Computed values

| Formula | Case | Functional | Remark | Result |
|---|---|---|---|---|
| (CH3)2NNH2* → CH3N(CH2)NH2* + H* step on the (0001) facet of Ru precovered with 2.9 TMM per nm² | 1.02 nm² cell, tmm: trimethylenemethane | harmonic transition-state theory on RPBE//rev-vdW-DF2 | the barrier may be too high, as the path starts above the reactants' lowest state; may be too fast, as any rise to the separated fragments isn't counted; the reactant is unbound in this method, so this means little | log10 of the forward rate constant in s⁻¹ (200 °C) -1.8; log10 of the forward rate constant in s⁻¹ (300 °C) 0.6; log10 of the forward rate constant in s⁻¹ (400 °C) 2.4 |
| I loss from SiCl2I* to give SiCl2* and I* on the Si-terminated (210) facet of HfSi (axis convention b < c < a) | - | harmonic transition-state theory on optB88-vdW//rev-vdW-DF2 | the same calculation in rev-vdW-DF2 missed its lab check on barriers | log10 of the forward rate constant in s⁻¹ (200 °C) 11.7; log10 of the forward rate constant in s⁻¹ (300 °C) 11.9; log10 of the forward rate constant in s⁻¹ (400 °C) 12.0; log10 of the backward rate constant in s⁻¹ (300 °C, per site at unit coverages) 9.9 |
| reaction Rh(CH2CHCHCH2)(Cp)* → Rh(CH2CHCHCH)(Cp)* + H* on Rh(111) precovered with 5.7 NH per nm² | 1.57 nm² cell | harmonic transition-state theory on optB88-vdW//rev-vdW-DF2 | the same calculation in rev-vdW-DF2 missed its lab check on clean surfaces' barriers; an adsorbate's ring lies on the surface, and has nearly left its metal; an adsorbed state may be short-lived; may be too fast, as any rise to the separated fragments isn't counted | log10 of the forward rate constant in s⁻¹ (200 °C) 4.1; log10 of the forward rate constant in s⁻¹ (300 °C) 5.7; log10 of the forward rate constant in s⁻¹ (400 °C) 6.7 |
| reaction MoO2(acac)2* + O* → MoO2(acac)* + CH3C(O)2CHC(CH3)O* on Mo(111) | acac: acetylacetonate | harmonic transition-state theory on r2SCAN+rVV10//rev-vdW-DF2 | the same calculation in rev-vdW-DF2 missed its lab check on barriers; the saddle is only one stage's, and another may be higher; the barrier may be too low, as DFT didn't follow the whole path; DFT didn't follow the whole path | log10 of the forward rate constant in s⁻¹ (200 °C, per site at unit coverages) -2.4; log10 of the forward rate constant in s⁻¹ (300 °C, per site at unit coverages) 0.3; log10 of the forward rate constant in s⁻¹ (400 °C, per site at unit coverages) 2.1 |
| decomposition of chemisorbed or physisorbed Hf(NH3)Br2 to surface-bound Hf(NH3)Br and Br on Hf/N-terminated HfN(100) | - | harmonic transition-state theory on optB88-vdW//rev-vdW-DF2 | the same calculation in rev-vdW-DF2 missed its lab check on barriers | log10 of the forward rate constant in s⁻¹ (200 °C) 5.6; log10 of the forward rate constant in s⁻¹ (300 °C) 6.8; log10 of the forward rate constant in s⁻¹ (400 °C) 7.7 |
| the reaction C2H6* → 2 CH3* on Al-terminated D023-ZrAl3(110) | - | harmonic transition-state theory on optB88-vdW//rev-vdW-DF2 | the same calculation in rev-vdW-DF2 missed its lab check on barriers | log10 of the forward rate constant in s⁻¹ (200 °C) -15.0; log10 of the forward rate constant in s⁻¹ (300 °C) -10.4; log10 of the forward rate constant in s⁻¹ (400 °C) -7.1; log10 of the backward rate constant in s⁻¹ (300 °C, per site at unit coverages) -11.2; log10 of the reaction probability per collision from the gas (300 °C) -21.9 |
| the reaction MoCl5* → MoCl4* + Cl* on Si-terminated tetragonal MoSi2(112) precovered with 6.5 Cl per nm² | 1.24 nm² cell | harmonic transition-state theory on RPBE//rev-vdW-DF2 | the surface itself rearranges; the layer rearranges into a higher form than its reference, and a lower one may exist; an adsorbed state may be short-lived; the barrier may be far too high, as the path may not begin at the reactant's lowest pose; the saddle has no imaginary mode on a rigid slab; may include a further rebuilding of the surface; the saddle is mainly another motion than the bond's breaking; may be too fast, as any rise to the separated fragments isn't counted; further bonds break past the saddle; the reactant is unbound in this method, so this means little | log10 of the forward rate constant in s⁻¹ (200 °C) -25.7; log10 of the forward rate constant in s⁻¹ (300 °C) -19.5; log10 of the forward rate constant in s⁻¹ (400 °C) -15.2 |
| CH2C(O)CHC(CH2)O* → CH2C(O)CHC(CH)O* + H* on Ir(100) | - | harmonic transition-state theory on RPBE//rev-vdW-DF2 | - | log10 of the forward rate constant in s⁻¹ (200 °C) 8.0; log10 of the forward rate constant in s⁻¹ (300 °C) 8.9; log10 of the forward rate constant in s⁻¹ (400 °C) 9.5; log10 of the backward rate constant in s⁻¹ (300 °C, per site at unit coverages) 6.9 |
| reaction NiCp(NO)* → Ni(NO)* + (Cp)* on Al-terminated Ni2Al3(10-11) | - | harmonic transition-state theory on optB88-vdW//rev-vdW-DF2 | the same calculation in rev-vdW-DF2 missed its lab check on barriers; it probably has a faster way to split; no saddle, and the path may rise further | log10 of the forward rate constant in s⁻¹ (200 °C) 10.1; log10 of the forward rate constant in s⁻¹ (300 °C) 10.6; log10 of the forward rate constant in s⁻¹ (400 °C) 11.0; log10 of the reaction probability per collision from the gas (300 °C) 0.0 |
| reaction Al(C2H5)2(hfac)* → Al(C2H5)(hfac)* + C2H5* on Al/Cu-terminated θ-CuAl2(101) | hfac: hexafluoroacetylacetonate | harmonic transition-state theory on r2SCAN+rVV10//rev-vdW-DF2 | the same calculation in rev-vdW-DF2 missed its lab check on barriers; an earlier saddle may be higher; further bonds break past the saddle | log10 of the forward rate constant in s⁻¹ (200 °C) 9.9; log10 of the forward rate constant in s⁻¹ (300 °C) 10.5; log10 of the forward rate constant in s⁻¹ (400 °C) 11.0; log10 of the backward rate constant in s⁻¹ (300 °C, per site at unit coverages) 4.6; log10 of the reaction probability per collision from the gas (300 °C) 0.0 |
| reaction Ta((CH3)3CN)(HN(CH3)2)(N(CH3)2)2(NH2)* → Ta((CH3)3CN)(N(CH3)2)2(NH2)* + HN(CH3)2* on N-terminated ε-TaN(10-11) | - | harmonic transition-state theory on r2SCAN+rVV10//rev-vdW-DF2 | the same calculation in rev-vdW-DF2 missed its lab check on barriers; the barrier may be too low, as DFT didn't follow the whole path | log10 of the forward rate constant in s⁻¹ (200 °C) 12.5; log10 of the forward rate constant in s⁻¹ (300 °C) 12.5; log10 of the forward rate constant in s⁻¹ (400 °C) 12.5; log10 of the backward rate constant in s⁻¹ (300 °C, per site at unit coverages) -8.3 |
| transfer of one chlorine atom from CoCl2* to the surface, leaving CoCl*, on Al/Co-terminated CoAl(110) at an initial coverage of 14.3 Al* per nm² | 0.91 nm² cell | harmonic transition-state theory on rev-vdW-DF2 | this method missed its lab check on clean surfaces' barriers; an adsorbed state may be short-lived; it may split as it lands | log10 of the forward rate constant in s⁻¹ (200 °C) 9.8; log10 of the forward rate constant in s⁻¹ (300 °C) 10.3; log10 of the forward rate constant in s⁻¹ (400 °C) 10.6 |
| the reaction cyclo[C(CH3)(SiI2)CHCHCHCH]* → (MeCp)* + SiI2* on Si-terminated ZrSi2(021) (axes c < a < b) | - | harmonic transition-state theory on RPBE//rev-vdW-DF2 | - | log10 of the forward rate constant in s⁻¹ (200 °C) 13.0; log10 of the forward rate constant in s⁻¹ (300 °C) 13.1; log10 of the forward rate constant in s⁻¹ (400 °C) 13.1; log10 of the backward rate constant in s⁻¹ (300 °C, per site at unit coverages) 1.1 |
| reaction Ti(N(CH3)2)3(Cp)* → Ti(cyclo[CCHCHCHCH])(N(CH3)2)3* + H* on Si-terminated C54-TiSi2(111) precovered with 13.2 H per nm² | 1.82 nm² cell | harmonic transition-state theory on optB88-vdW//rev-vdW-DF2 | the same calculation in rev-vdW-DF2 missed its lab check on clean surfaces' barriers; the surface itself rearranges; the layer rearranges into a lower form than its reference; the layer has a lower arrangement that the search missed; counts from the reactant's rearranged layer; the top may be too high, as its layer is in a higher form than the reactant's; the search may have missed a lower arrangement of the layer; may include a further rebuilding of the surface; may be too fast, as any rise to the separated fragments isn't counted | log10 of the forward rate constant in s⁻¹ (200 °C) -2.9; log10 of the forward rate constant in s⁻¹ (300 °C) -0.7; log10 of the forward rate constant in s⁻¹ (400 °C) 0.8 |
| reaction Al(N(CH3)2)3* → Al(N(CH3)2)2* + N(CH3)2* on Al-terminated RuAl(100) precovered with 1.9 Me-amd per nm² | 1.61 nm² cell, Me-amd: N,N'-dimethylacetamidinate | harmonic transition-state theory on optB88-vdW//rev-vdW-DF2 | the same calculation in rev-vdW-DF2 missed its lab check on clean surfaces' barriers; may be too fast, as any rise to the separated fragments isn't counted | log10 of the forward rate constant in s⁻¹ (200 °C) 4.8; log10 of the forward rate constant in s⁻¹ (300 °C) 6.3; log10 of the forward rate constant in s⁻¹ (400 °C) 7.3; log10 of the reaction probability per collision from the gas (300 °C, if the layer doesn't block it) 0.0 |
| SiH3CH3(a) → SiH2CH3(a) + H(a) on Si-terminated NbSi2(10-12) predosed to a coverage of 16.3 F atoms/nm² | 1.53 nm² cell | harmonic transition-state theory on optB88-vdW//rev-vdW-DF2 | the same calculation in rev-vdW-DF2 missed its lab check on clean surfaces' barriers; the surface itself rearranges; it may split as it lands; the layer has a lower arrangement that the search missed; the layer rearranges into a higher form than its reference, and a lower one may exist; may include a further rebuilding of the surface | log10 of the forward rate constant in s⁻¹ (200 °C) -6.0; log10 of the forward rate constant in s⁻¹ (300 °C) -3.0; log10 of the forward rate constant in s⁻¹ (400 °C) -0.8 |
| the reaction Mo(NH3)Cp2* → Mo(NH2)Cp2* + H* on Mo/N-terminated β-Mo2N(001) | - | harmonic transition-state theory on RPBE//rev-vdW-DF2 | an adsorbate's ring lies on the surface, and has nearly left its metal | log10 of the forward rate constant in s⁻¹ (200 °C) 3.4; log10 of the forward rate constant in s⁻¹ (300 °C) 4.9; log10 of the forward rate constant in s⁻¹ (400 °C) 5.9; log10 of the backward rate constant in s⁻¹ (300 °C, per site at unit coverages) -3.1 |
| *CH2CHNCH2 → *CH2CHNCH + *H on NiAl(100) (Al-terminated) | - | harmonic transition-state theory on rev-vdW-DF2 | this method missed its lab check on barriers | log10 of the forward rate constant in s⁻¹ (200 °C) 4.2; log10 of the forward rate constant in s⁻¹ (300 °C) 5.7; log10 of the forward rate constant in s⁻¹ (400 °C) 6.9; log10 of the backward rate constant in s⁻¹ (300 °C, per site at unit coverages) 7.5; log10 of the reaction probability per collision from the gas (300 °C) 0.0 |
| HCl* → Cl* + H* on Si-terminated Mo3Si(110) with 11.8 O/nm² precoverage | 1.35 nm² cell | harmonic transition-state theory on r2SCAN+rVV10//rev-vdW-DF2 | the same calculation in rev-vdW-DF2 missed its lab check on clean surfaces' barriers; the surface itself rearranges; an adsorbed state may be short-lived; the layer has a lower arrangement that the search missed | log10 of the forward rate constant in s⁻¹ (200 °C) 5.9; log10 of the forward rate constant in s⁻¹ (300 °C) 7.1; log10 of the forward rate constant in s⁻¹ (400 °C) 8.0 |
| reaction SiHCl3* → SiHCl2* + Cl* on Si-terminated IrSi(011) (axes b < a < c) precovered with 2.5 CH2CHCH2 per nm² | 1.57 nm² cell | harmonic transition-state theory on RPBE//rev-vdW-DF2 | the barrier may be too high, as the path starts above the reactants' lowest state; the layer rearranges into a higher form than its reference, and a lower one may exist; the saddle is mainly another motion than the bond's breaking; further bonds break past the saddle; the reactant is unbound in this method, so this means little | log10 of the forward rate constant in s⁻¹ (200 °C) -1.0; log10 of the forward rate constant in s⁻¹ (300 °C) 1.3; log10 of the forward rate constant in s⁻¹ (400 °C) 2.9 |
| SiH3Cl* dissociation to SiH3* + Cl* on the Ru/Si termination of CsCl-type RuSi(110), Cl-precovered at 7.2 nm⁻² | 0.97 nm² cell | harmonic transition-state theory on RPBE//rev-vdW-DF2 | the layer rearranges into a higher form than its reference, and a lower one may exist; the saddle has no imaginary mode on a rigid slab; the surface itself rearranges; the reactant is unbound in this method, so this means little | log10 of the forward rate constant in s⁻¹ (200 °C) 0.6; log10 of the forward rate constant in s⁻¹ (300 °C) 2.7; log10 of the forward rate constant in s⁻¹ (400 °C) 4.2 |
| adsorbed BF + adsorbed H → adsorbed HF + adsorbed B over Pt(111) | - | harmonic transition-state theory on optB88-vdW//rev-vdW-DF2 | the same calculation in rev-vdW-DF2 missed its lab check on barriers; the saddle is only one stage's, and another may be higher; DFT didn't follow the whole path | log10 of the forward rate constant in s⁻¹ (200 °C, per site at unit coverages) -12.4; log10 of the forward rate constant in s⁻¹ (300 °C, per site at unit coverages) -8.0; log10 of the forward rate constant in s⁻¹ (400 °C, per site at unit coverages) -4.9; log10 of the backward rate constant in s⁻¹ (300 °C, per site at unit coverages) 9.7 |
| SiHCl3* dissociation to SiCl3* + H* on the (111) face of Si-terminated CoSi2 carrying 6.3 CH2CHCH2 per nm² | 1.12 nm² cell | harmonic transition-state theory on r2SCAN+rVV10//rev-vdW-DF2 | the same calculation in rev-vdW-DF2 missed its lab check on clean surfaces' barriers; the surface itself rearranges; the barrier may be too high, as the path starts above the reactants' lowest state; the layer rearranges into a higher form than its reference, and a lower one may exist; the search may have missed a lower arrangement of the layer; the barrier may be too low, as DFT didn't follow the whole path; may be too fast, as any rise to the separated fragments isn't counted | log10 of the forward rate constant in s⁻¹ (200 °C) -11.4; log10 of the forward rate constant in s⁻¹ (300 °C) -7.3; log10 of the forward rate constant in s⁻¹ (400 °C) -4.4 |
| reaction SiCl4* → SiCl3* + Cl* on Si-terminated PtSi(011) (axes b < a < c) precovered with 5.7 Cl per nm² | 1.58 nm² cell | harmonic transition-state theory on r2SCAN+rVV10//rev-vdW-DF2 | the same calculation in rev-vdW-DF2 missed its lab check on clean surfaces' barriers; the surface itself rearranges; the barrier may be too high, as the path starts above the reactants' lowest state; the saddle has no imaginary mode on a rigid slab; the layer rearranges into a higher form than its reference, and a lower one may exist; may be too fast, as any rise to the separated fragments isn't counted | log10 of the forward rate constant in s⁻¹ (200 °C) -12.2; log10 of the forward rate constant in s⁻¹ (300 °C) -8.0; log10 of the forward rate constant in s⁻¹ (400 °C) -5.0 |
| Co(CH2CHCH2)(CO)3* ⟶ Co(CO)3* + CH2CHCH2* on Co/Si-terminated CoSi(100) with a prior CH2CHCH2 areal density of 2.6 per nm² | 1.56 nm² cell | harmonic transition-state theory on RPBE//rev-vdW-DF2 | may be too fast, as any rise to the separated fragments isn't counted; the reactant is unbound in this method, so this means little | log10 of the forward rate constant in s⁻¹ (200 °C) 3.4; log10 of the forward rate constant in s⁻¹ (300 °C) 5.3; log10 of the forward rate constant in s⁻¹ (400 °C) 6.6 |
| reaction AlH3(N(CH3)3)* → AlH3* + N(CH3)3* on Al/Sc-terminated Al3Sc(111) precovered with 3.4 N(CH3)2 per nm² | 1.16 nm² cell | harmonic transition-state theory on r2SCAN+rVV10//rev-vdW-DF2 | the same calculation in rev-vdW-DF2 missed its lab check on clean surfaces' barriers; the layer rearranges into a higher form than its reference, and a lower one may exist; an adsorbed state may be short-lived; only an estimate, as no saddle converged; may be too fast, as any rise to the separated fragments isn't counted | log10 of the forward rate constant in s⁻¹ (200 °C) 8.1; log10 of the forward rate constant in s⁻¹ (300 °C) 9.0; log10 of the forward rate constant in s⁻¹ (400 °C) 9.7 |
| CHCCHCC* dissociation to CHCC* and CHC* on Al–Ir-terminated IrAl(110) with an adlayer of 15.6 Al atoms nm⁻² | 1.02 nm² cell | harmonic transition-state theory on optB88-vdW//rev-vdW-DF2 | the same calculation in rev-vdW-DF2 missed its lab check on clean surfaces' barriers; the surface itself rearranges; the barrier may be too high, as the path starts above the reactants' lowest state | log10 of the forward rate constant in s⁻¹ (200 °C) -3.5; log10 of the forward rate constant in s⁻¹ (300 °C) -0.5; log10 of the forward rate constant in s⁻¹ (400 °C) 1.6 |
| dissociation of Ti(cyclo[CCHCHCHCH])* into Ti* and cyclo[CCHCHCHCH]* on the N/Ti-terminated TiN(100) surface | - | harmonic transition-state theory on optB88-vdW//rev-vdW-DF2 | the same calculation in rev-vdW-DF2 missed its lab check on barriers | log10 of the forward rate constant in s⁻¹ (200 °C) -16.5; log10 of the forward rate constant in s⁻¹ (300 °C) -11.2; log10 of the forward rate constant in s⁻¹ (400 °C) -7.5; log10 of the backward rate constant in s⁻¹ (300 °C, per site at unit coverages) 8.8 |
| elementary step TiCl4* + H* → TiCl3* + HCl* on Si/Ti-terminated Ti5Si3(0001) | - | harmonic transition-state theory on optB88-vdW//rev-vdW-DF2 | the same calculation in rev-vdW-DF2 missed its lab check on barriers; the program warned about an electronic state; a much lower path may exist; the path's real top is probably higher; only an estimate, as no saddle converged | log10 of the forward rate constant in s⁻¹ (200 °C, per site at unit coverages) -13.4; log10 of the forward rate constant in s⁻¹ (300 °C, per site at unit coverages) -8.6; log10 of the forward rate constant in s⁻¹ (400 °C, per site at unit coverages) -5.2; log10 of the backward rate constant in s⁻¹ (300 °C, per site at unit coverages) 3.2 |
| reaction vtms* → Si(CH3)3* + CH2CH* on Al/Cu-terminated η2-CuAl(001) (axes b < c < a) | vtms: vinyltrimethylsilane, SiC5H12 | harmonic transition-state theory on r2SCAN+rVV10//rev-vdW-DF2 | the same calculation in rev-vdW-DF2 missed its lab check on barriers | log10 of the forward rate constant in s⁻¹ (200 °C) -5.8; log10 of the forward rate constant in s⁻¹ (300 °C) -2.5; log10 of the forward rate constant in s⁻¹ (400 °C) -0.2; log10 of the backward rate constant in s⁻¹ (300 °C, per site at unit coverages) 4.9; log10 of the reaction probability per collision from the gas (300 °C) -6.2 |
| reaction NiCp(NO)* → Ni(cyclo[CCHCHCHCH])(NO)* + H* on Si-terminated NiSi2(111) precovered with 5.2 I per nm² | 1.15 nm² cell | harmonic transition-state theory on rev-vdW-DF2 | this method missed its lab check on clean surfaces' barriers; an adsorbed state may be short-lived; may be too fast, as any rise to the separated fragments isn't counted | log10 of the forward rate constant in s⁻¹ (200 °C) 1.8; log10 of the forward rate constant in s⁻¹ (300 °C) 3.9; log10 of the forward rate constant in s⁻¹ (400 °C) 5.4 |